Crystal  Space group  Theory  Unscreened plasma energy of free electrons [eV]  Least unscreened plasma energy over polarisations [eV]  Plasmonic quality −ε1/ε2 at 633 nm  Sunlight absorbed by an opaque piece [%]  Daylight through a 10 nm film [%]  Width of hyperbolic range [eV]
orthorhombic Mg$_2$Pd$_3$Ag$_3$  Pmmm  r2SCAN meta-GGA  5.65  5.45  0.59  32  30  0.00
Sr3PdPt8  R-3m  r2SCAN meta-GGA  3.24  2.35  0.36  38  23  0.00